Computed values

[r2SCAN with HSE06 band edges] tetragonal BaTiO3 (P4mm), Hf on Ba's site, in the growth that favours it most (remark: further charges may be stable; By its imaginary polar vibration the perfect crystal would distort at 0 K, and these numbers are for the undistorted form): ΔH_f (E_F = E_VBM + E_g/2) = -1.29 eV
[r2SCAN with HSE06 band edges] Ga2AlN3 (Imm2, #44), Ga self-interstitial (Ga_i), at the chemical potential limit most favorable to the defect: ΔH_f (E_F = E_VBM + E_g/2) = 5.01 eV
[r2SCAN+rVV10 with HSE06 band edges] Nb2OF8 (P2/c), interstitial F, in the growth that favours it most: ΔH_f (E_F = E_VBM + E_g/2) = 1.52 eV
[r2SCAN with HSE06 band edges] SnNb2O6 (C2/c, #15), Nb self-interstitial (Nb_i), at the chemical potential limit most favorable to the defect: ΔH_f (E_F = E_VBM + E_g/2) = 1.23 eV
[r2SCAN with HSE06 band edges] Sr6ZrO8 (Fm-3m), V on Zr's site, in the growth that favours it most: ΔH_f (E_F = E_VBM + E_g/2) = 0.96 eV
[r2SCAN with HSE06 band edges] Ca2TiO4 (Pnma, #62), Al atom occupying a Ti lattice site (AlTi), at the chemical potential limit most favorable to the defect (remark: further charges may be stable): ΔH_f (E_F = E_VBM + E_g/2) = 0.21 eV
[r2SCAN with HSE06 band edges] TlAlGeS3 (P21/m, #11), Mn atom occupying a Ge lattice site (MnGe), at the chemical potential limit most favorable to the defect (remark: further charges may be stable): ΔH_f (E_F = E_VBM + E_g/2) = 0.62 eV
[r2SCAN with HSE06 band edges] IrV3O9 (C2/c, #15), antisite vanadium on the Ir sublattice, at the chemical potential limit most favorable to the defect: ΔH_f (E_F = E_VBM + E_g/2) = 0.09 eV
[r2SCAN with HSE06 band edges] o-P2O5, N atom occupying an O lattice site (NO), 16b site (0.07, 0.36, 0.47), under growth conditions most favorable to the defect (remark: further charges may be stable): ΔH_f (E_F = E_VBM + E_g/2) = 1.38 eV
[r2SCAN with HSE06 band edges] CuNb13O33 (C2/m, #12), Mg atom occupying a Cu lattice site (MgCu), at the chemical potential limit most favorable to the defect (remark: further charges may be stable; By its imaginary polar vibration the perfect crystal would distort at 0 K, and these numbers are for the undistorted form): ΔH_f (E_F = E_VBM + E_g/2) = 1.24 eV
[r2SCAN with HSE06 band edges] double perovskite Sr2MgUO6, Nb atom occupying a U lattice site (NbU), at the chemical potential limit most favorable to the defect: ΔH_f (E_F = E_VBM + E_g/2) = 0.40 eV
[r2SCAN with HSE06 band edges] Li3AlN2 (Ia-3, #206), O atom occupying a N lattice site (ON), lattice site 8a (0 0 0), growth environment most favourable for its incorporation (remark: further charges may be stable): ΔH_f (E_F = E_VBM + E_g/2) = 0.23 eV